Calculated properties

formula & case & method & remark & initial-state Si 2p XPS shift produced by the defect at a single atomic site 1.3 Å from its center [eV] & initial-state ΔBE(O 1s) due to the defect (single atom, lower ΔBE of 2 site types 1.6 Å from defect center) [eV] & initial-state O 1s core-level shift (CLS) in binding energy due to the defect for a single atom at 1.6 Å from its centre (higher in value of 2 inequivalent sites there) [eV] & initial-state Si 2p XPS shift produced by the defect at a single atomic site 2.6 Å from its center [eV] & initial-state O 1s XPS shift produced by the defect at a single atomic site 2.6 Å from its center [eV] & initial-state Si 2p XPS shift produced by the defect at a single atomic site 3.0 Å from its center [eV] \\
\hline
model structure 3 for the SiO₂-on-Si(001) system & regular Si-Si bond with added 2 F (charge 0; 0.6 Å into the Si from the interface; nearest its centre are Si at 1.3 Å, O at 1.6 Å and O at 1.6 Å) in a stack & PBEsol on HSE06 geometries & atoms' shifts narrowly missed their lab check; one small model of the interface; atoms move off their sites & 0.49 & -0.15 & 0.20 & 0.77 & 0.18 & -0.44 \\